{"formula": "rorisite (CaFCl)", "sg": "No. 129", "case": "ε_biax = +3.6% in the (100) plane", "xc": "DFT (LDA)", "electron band mass [m₀]": 0.52}
{"formula": "TaVO5", "sg": "Pm", "case": "at 1.5 GPa", "xc": "DFT-PBE", "remark": "doubtful", "electron band mass [m₀]": 1.34}
{"formula": "Ba₂ZrTiO₆", "sg": "No. 38", "case": "ε_biax = +2% in the (001) plane", "xc": "DFT-PBE", "electron band mass [m₀]": 2.00}
{"formula": "AlSb", "case": "ε_biax = +3% in the (001) plane", "xc": "DFT-PBE", "remark": "doubtful", "electron band mass [m₀]": 0.06, "experiment": "unstrained AlSb (F-43m): electron mass = 0.3 m_e (mean value)"}